* zirconium niobium molybdenum sulfide (ZrNb<sub>2</sub>MoS<sub>8</sub>) [P3m1], point defect Ta<sub>Nb</sub> (site 1 of 2), 1 out of 6: rVV10 unit-cell edge length a 3.391 Å, cell length c 24.62 Å, mean dopant-site bond length (CN = 6) 2.500 Å, relative change in mean atomic volume -0.050 %
* scandium selenide (Sc<sub>2</sub>Se) [P6<sub>3</sub>/mmc]: DFT-r2SCAN unit-cell edge length a 3.593 Å, cell length c 12.28 Å, ρ 4.085 g/cc, average nearest-neighbor distance 2.736 Å, shortest nearest-neighbor distance 2.736 Å